tetragonal Ti$_5$WV$_4$ (#123), at 4 GPa by MACE-MPA-0 (machine-learned potential) → bulk modulus 134 GPa
orthorhombic V$_6$WFe (#38) by PBEsol → bulk modulus 226 GPa
tetragonal Mg$_2$Hf$_2$Sc (#139) by r2SCAN → bulk modulus 68 GPa
cubic YIn$_3$N$_4$ (#221) by PET-OMAD-S (machine-learned potential) → bulk modulus 159 GPa
Na2BeGeP2 (P3m1) by PBEsol → bulk modulus 47 GPa
TbPd4Au (F-43m, #216) by SevenNet-0 (machine-learned potential) → bulk modulus 132 GPa
hexagonal ordered Ga$_{0.5}$Al$_{0.5}$Se (#187) by HSE06+D3 → bulk modulus 26 GPa
orthorhombic Ag$_6$Au$_2$In (#71) by MACE-MPA-0 (machine-learned potential) → bulk modulus 85 GPa